DFT results

compound	symmetry	system	functional	remark	result
pilsenite (Bi4Te3)	R-3m	(10-11) surface, ending in Te over Bi	r2SCAN+rVV10	-	electron work function 4.53 eV
Ho2RuB6	Pbam	neutral Ho vacancy, site 4g at 0.06 0.13 0, Ho-rich	r²SCAN	-	formation energy before geometry optimization 4.89 eV; ΔM_tot (excluding 4f moments) 0.0 μB
tetragonal Hf4ZrC4	I4/m	(110) surface, terminated by a half layer of Zr over HfC	r²SCAN	-	average surface stress (fxx + fyy)/2 (positive in tension) 1.3 N/m
stibnite-type BiSbSe3	-	selenium self-interstitial (Se_i), in the growth that favours it most	r2SCAN+rVV10 with HSE06 band edges	further charges may be stable	E_form at the VBM (q = -2) 3.40 eV
rhombohedral Sc3InS6	R3	sulfur self-interstitial (S_i)	r2SCAN with HSE06 band edges	further charges may be stable	number of singly occupied orbitals in the +4 charge state 0.00; number of singly occupied orbitals in the +3 charge state 1; number of singly occupied orbitals in the +2 charge state 0.00; number of singly occupied orbitals in the 0 charge state 0.00; number of singly occupied orbitals in the -2 charge state 0.00
tetragonal palladium monoselenide (PdSe)	P4_2/mbc	selenium self-interstitial (Se_i)	r2SCAN with HSE06 band edges	further charges may be stable	ZPL of the conduction-band-to-defect transition (initial charge state +3) 0.55 eV; relaxation energy E_rel (electron capture, initial charge +3) 0.11 eV; peak emission energy Eem for electron capture at charge +3 (if radiative) 0.45 eV; PL band width W(300 K) for electron capture by the +3 state 0.18 eV
trigonal lithium hexafluorohafnate (Li2HfF6)	P-31m	aluminum at the hafnium position (Al_Hf)	HSE06	further charges may be stable	(0/−) CTL above the VBM 1.92 eV; (0/−) CTL below the CBM 7.98 eV
trigonal ZrP2O6F2	P-3m1	(0001) surface, terminated by F over P	r2SCAN+rVV10	-	E_surf 0.15 J m-2
tetragonal MgBeSn2As4	I-4	magnesium on the tin site (Mg_Sn), site 2d at 0 0.5 0.75, in the growth that favours it most	r2SCAN+rVV10 with HSE06 band edges	further charges may be stable	E_form at the VBM (q = -1) 2.09 eV; E_form at the VBM (q = -2) 2.28 eV
tetragonal Ca2SiB2O7	P-42_1m	germanium at the boron position (Ge_B)	HSE06	-	(+/−) CTL above the VBM 4.41 eV; (+/−) CTL below the CBM 3.32 eV; (−/3−) CTL above the VBM 6.07 eV; (−/3−) CTL below the CBM 1.66 eV
Ca0.5Ba0.5MoO4	I4_1/a	random substitutional alloy	r²SCAN	-	formation energy from the elements -2.73 eV/atom
monoclinic As2S3O12	P2_1/c	(001) surface, terminated by O over 2 O	r2SCAN+rVV10	-	filled surface-state position with respect to the VB maximum 0.22 eV; average surface stress (fxx + fyy)/2 (positive in tension) 0.0 N/m
monoclinic Ti(SeO3)2	P2_1/c	hydrogen interstitial defect (H_i), in the growth that favours it most	r2SCAN with HSE06 band edges	-	formation energy (EF = Eg/2) 0.09 eV
hexagonal Ba10Al3Ge7	P6_3/mcm	(10-11) surface, terminated by Ba over AlGe and Ba	r²SCAN	-	average surface stress (fxx + fyy)/2 (positive in tension) 0.2 N/m
orthorhombic Mg2WO5	Cmcm	(001) surface, terminated by Mg over O	r²SCAN	-	E_surf 0.74 J m-2
orthorhombic Cu2Sc2O5	Pna2_1	-	r²SCAN	-	formation energy from the elements -2.44 eV/atom
rhombohedral Ba2Cu2IrO6	R-3m	(01-12) surface, terminated by BaO over Cu	r²SCAN	-	shift of the outer Ba atoms toward the vacuum, relative to the slab midplane -0.25 Å; shift of the outer O atoms toward the vacuum, relative to the slab midplane -0.11 Å
Zn2VPO7	C2/m	random substitutional alloy	r²SCAN	-	average V–O bond length 1.71 Å; average P–O bond length 1.54 Å
orthorhombic Ba2SiO4	Pnma	Si vacancy	r2SCAN with HSE06 band edges	further charges may be stable	PL band width W(300 K) for electron capture by the -3 state 0.60 eV
Ba2Ru3O9	I23	(100) surface, ending in half a plane of Ba over half a plane of O, half a plane of O, half a plane of Ba and RuO3	r²SCAN	-	magnetic moment within the atomic spheres of the uppermost Ru atoms 1.31 μB
scheelite-type ScVO4	I41/a	(001) surface, ending in 2 O over ScV	r²SCAN	-	shift of the outer O atoms toward the vacuum, relative to the slab midplane 0.01 Å
tetragonal InAlSb2	P-4m2	self-trapped electron polaron	r2SCAN+rVV10	no self-trapped carrier was found	EST 0.00 eV
tetragonal MgAs2	I4_122	sulfur at the arsenic position (S_As)	r2SCAN with HSE06 band edges	-	(+/0) CTL above the VBM 1.17 eV; (+/0) CTL below the CBM 0.31 eV; (0/−) CTL above the VBM 1.27 eV; (0/−) CTL below the CBM 0.22 eV
stannite copper cadmium tin sulphide	I-42m	vacancy on the copper sublattice (V_Cu)	r2SCAN with HSE06 band edges	-	(0/−) CTL above the VBM 0.06 eV; (0/−) CTL below the CBM 1.00 eV
orthorhombic lead uranate (PbUO4)	Pbcm	chlorine at the oxygen position (Cl_O), site 8e at 0.3 0.09 0.58, in the growth that favours it most	r2SCAN with HSE06 band edges	-	E_form at the VBM (q = +1) -0.23 eV; E_form at the VBM (q = 0) 1.45 eV
BaZnPF	P4/nmm	Er on Ba's site, in the growth that favours it most	r2SCAN with HSE06 band edges	further charges may be stable	formation energy (EF = Eg/2) 0.44 eV
monoclinic zirconium(IV) oxide	-	vacancy–calcium defect pair (V_O–Ca_Zr)	HSE06	the host may rearrange around Ca_Zr–v_O(+2); a lower state of Ca_Zr–v_O(+2) may be missing; the host may rearrange around Ca_Zr(0)	pair binding energy ((Ca_Zr–V_O)^2+ formed from Ca_Zr^0 + V_O^2+, energy released on pairing) 0.86 eV
wurtzite aluminium nitride	-	hydrogen–oxygen defect pair (H_i–O_N)	HSE06	at or just beyond a band edge in HSE06	(0/2−) CTL above the VBM 5.65 eV; (0/2−) CTL below the CBM -0.05 eV
BaY2Si2O7F2	P-1	Cl on O's site, site 2i at 0.29 0.55 0.64, in the growth that favours it most	r2SCAN with HSE06 band edges	further charges may be stable	formation energy (EF = Eg/2) 2.19 eV
tetragonal KNaNdTaO5	P4/nmm	zirconium at the neodymium position (Zr_Nd)	r2SCAN with HSE06 band edges	further charges may be stable	emission bandwidth at 300 K for hole capture by a center of charge 0 0.62 eV
β-gallium sesquioxide	-	indium–carbon defect pair (In_Ga–C_O)	r²SCAN	the host may rearrange around C_O–In_Ga(+2); the host may rearrange around C_O(+2)	pair binding energy ((C_O–In_Ga)^2+ formed from C_O^2+ + In_Ga^0, energy released on pairing) -0.06 eV
diamond cubic Si	Fd-3m	Sn on Si's site next to a vacancy of Si	HSE06	-	pair binding energy ((Sn_Si–V_Si)^+ formed from Sn_Si^0 + V_Si^+, energy released on pairing) 1.32 eV; pair binding energy ((Sn_Si–V_Si)^0 formed from Sn_Si^0 + V_Si^0, energy released on pairing) 1.24 eV; pair binding energy ((Sn_Si–V_Si)^- formed from Sn_Si^0 + V_Si^-, energy released on pairing) 1.27 eV